HSE06 (partly with r²SCAN force constants) + T-matrix and Boltzmann transport run on ZnInGaO4 (zinc indium gallium oxide) [#160], sodium on the zinc site, ordered approximant, 1e20 defects/cc, each with charge -1, excl. free-carrier scattering, directional avg. (remark: the same calculation in r2SCAN missed its lab check on dopants that give free carriers; the defect's scattering is probably a little low; the change in the bonds probably reaches beyond the atoms calculated; the real, disordered material conducts heat much less well) finished: κL at 200 K = 39.3 W/m-K, κL at 400 K = 16.7 W/m-K, κL at 600 K = 10.6 W/m-K